| formula | theory | remark | average effective mass of electrons [m_e] | ε∞ | density [g/cm³] |
|---|---|---|---|---|---|
| amorphous In-La-O (In:La = 5:1) | r2SCAN meta-GGA | a learned potential made the glass; not checked against measurements | 0.262 | 4.47 | 6.82 |